Simulation summary

formula  system  functional  remark  E_m(Ta_i) along [-101], interstitial or interstitialcy [eV]  E_m(Ta_i) along [1-21], interstitial or interstitialcy [eV]
Ta diffusion along the coincidence interface of Rh(111) with O-terminated α-quartz SiO2(0001)  matched at 13:4 surface cells, rotated by 13.9°, SiO2 strained by -1.5% and -1.5%  DFT-PBEsol  the same calculation in r2SCAN missed its lab check; an idealized interface; metastable, as the host can rebuild around the defect  1.90  1.90